Computed values

| Crystal | Symmetry | System | Method | Remark | Result |
|---|---|---|---|---|---|
| 4H-SiC | P63mc | Ga on Si's site next to Ga on Si's site, 4H polytype, charge -1, spin 1/2, on the hexagonal site of Si and the hexagonal site of Si, about Cs symmetry, nucleus: Ga with 4 C at 1.98 to 2.03 Å, part of the defect, 2.01 Å from the atom with the most spin, mean of 2 alike | r2SCAN on HSE06 geometries | - | CQ(⁶⁹Ga) 24.3 MHz; Voronoi spin population of the atom 0.025 electrons |
| β-Ga2O3 | C2/m, #12 | palladium substituting for gallium, charge -1, spin 1, on the Ga site with 6 O at a mean 2.00 Å, about Cs symmetry, nucleus: Ga with 4 O at 1.79 to 1.87 Å, 3.4 Å from the atom with the most spin, mean of 2 alike | HSE06 | - | CQ(⁶⁹Ga) 22.1 MHz; EFG asymmetry parameter η 0.21; Voronoi spin population of the atom 0.004 electrons; atomic s spin population ρs (PAW sphere) 0.001 electrons; l = 1 component of the spin population in the atom's PAW sphere 0.002 electrons; d-projected spin magnetization within the atom's PAW sphere 0.001 electrons |
| wurtzite GaN | P63mc | Mn on Ga's site next to interstitial H, charge 0, spin 5/2, about C3v symmetry, nucleus: Ga with 4 N at 1.94 to 1.99 Å, 4.46 Å from the atom with the most spin | DD-PBE0 on HSE06 geometries | - | CQ(⁶⁹Ga) 9.95 MHz; Voronoi spin population of the atom 0.013 electrons |
| monoclinic InGaZnO4 | P2/m, #10 | gallium vacancy defect paired with tungsten substituting for indium, Ga and Zn ordered in rows, charge -1, spin 1/2, on the In site with 6 O at a mean 2.19 Å, about C1 symmetry, nucleus: Ga with 5 O at 1.79 to 2.14 Å, 3.62 Å from the atom with the most spin | DD-PBE0 on HSE06 geometries | sensitive to the k-mesh; the sign means little, as η is near 1 | CQ(⁶⁹Ga) -41.2 MHz |